Simulation summary

compound, space group, functional, result
Ni₂Fe₃, Immm, MEAM (force field), mean atomic volume 12 Å³/atom
CdZn₂S₂Se, I4̄m2, PET-OMat-S (machine-learned potential), mean atomic volume 23 Å³/atom
Ti₂NbMo₅, C2/m, hybrid DFT (HSE06), bulk modulus K 223 GPa
SrMgPdSi₂, I4̄m2, r2SCAN+D3(BJ)-ATM, electronic density of states near the Fermi level (within about 0.2 eV) 0.296 states/eV per atom